DFT results

a-InGaZnO (In:Ga:Zn = 1:4:1), O atom (neighbours Ga at 1.90 Å (which has 4 O), Ga at 1.92 Å (4 O), In at 2.08 Å (4 O); 2.44 Å from the defect) at an O vacancy (charge 0; the missing O was bonded to 3 Ga; nearest metals Ga at 1.4 Å, Ga at 1.7 Å, Ga at 2.0 Å, Ga at 3.3 Å and Ga at 3.7 Å); r²SCAN with a full core hole (remark: such values missed their lab check; a learned potential made the glass; includes a lasting rearrangement of the glass); ΔE<sub>onset</sub> (O K-edge XAS, relative to the same atom without the defect): 0.78 eV; shift in the center of gravity of the O K-edge absorption relative to the same atom without the defect: -0.64 eV